Computed values

2H-aluminium nitride, Zr on the Al site neighboring Zr on the Al site, charge +1, spin 1/2, about Cs symmetry, nucleus: N with 3 Al at 1.87 to 1.89 Å and 1 Zr at 2.09 Å, 2.09 Å from the atom with the most spin, mean of 2 alike; r²SCAN on HSE06 geometries (remark: in a test radical the isotropic part was over 25% off the all-electron value); isotropic ¹⁴N hfcc: 9.34 MHz; ¹⁴N anisotropic hyperfine constant b (A∥ = a + 2b): 1.87 MHz
wurtzite gallium(III) nitride [P6₃mc, No. 186], As on the N site neighboring H in an interstitial position, charge 0, spin 1/2, about Cs symmetry, nucleus: N with 4 Ga at 1.93 to 1.97 Å, 1.97 Å from the atom with the most spin; DD-PBE0 on HSE06 geometries (remark: this charge is never the stable one); isotropic ¹⁴N hfcc: 32.6 MHz; ¹⁴N anisotropic hyperfine constant b (A∥ = a + 2b): 2.84 MHz; e²Qq/h (¹⁴N): 0.36 MHz; spin-up minus spin-down electron count in the atom's Voronoi cell: 0.066 electrons